DFT results

DFT-r2SCAN gives SrPd<sub>2</sub>F<sub>11</sub> in I4/mcm a bulk over shear modulus of 2.25, a longitudinal sound speed of 4.44 km/s, a transverse sound speed of 2.35 km/s, a mean sound speed of 2.62 km/s, a Debye temperature of 316 K and a minimum lattice thermal conductivity of 0.83 W/(m K).

r2SCAN+U gives NaCa<sub>2</sub>PuO<sub>6</sub> in P2<sub>1</sub>/c a mean Bader basin volume (Na) of 7.9 Å³, a mean Bader basin volume (Ca) of 12.2 Å³, a mean Bader basin volume (Pu) of 12.8 Å³ and a mean Bader basin volume (O) of 15.2 Å³.